Simulation summary

amorphous InGaZnO4 quenched at 3 K/ps, In atom (bonded to 6 O; 3.82 Å from the defect) at an O vacancy holding two H (charge 0; as two H on metals; the missing O was bonded to 1 In, 1 Ga and 1 Zn; nearest metals Zn at 2.1 Å, In at 2.1 Å, Zn at 2.7 Å, Ga at 3.0 Å and Ga at 3.1 Å); r²SCAN (remark: not checked against measurements; a learned potential made the glass; with the core hole its sign may differ); initial-state In 1s binding-energy shift (relative to its element's mean in the defect-free film): 0.00 eV; initial-state In 1s binding-energy shift (relative to the same atom without the defect): -0.09 eV